Simulation summary

With ωB97M-V/SMD//B3LYP-D4, we obtain for the aqueous oxidation of the Si-Si bond of Si(BH3⁻)(SiH3)(OH)-SiH3 (a cluster model of silicon with boron) by peracetic acid (+3 explicit H2O, 1 M etchant, 1-step oxidation) (remark: this method missed its lab check) an electronic energy of the transition state relative to the separated reactants (2 Si-O bonds form, Si-Si breaks, O-O breaks and 2 H transfers) of 39.8 kJ/mol.

With ωB97M-V/SMD//B3LYP-D4, we obtain for aqueous acidic Si–N hydrolysis in a silicon nitride cluster model (ring SiF<sub>2</sub>NH(SiH<sub>2</sub>NH), site SiF<sub>2</sub>-NH, acid H<sub>3</sub>O⁺) (extra explicit H2O: 3, etchant: 1 mol/L, pathway: direct, no adduct) (remark: this method missed its lab check; no saddle was found, so a constrained structure stands in for it) a ΔE(TS) from separated reactants, Si–O formation, Si–N cleavage, H transfer of -18.0 kJ mol⁻¹.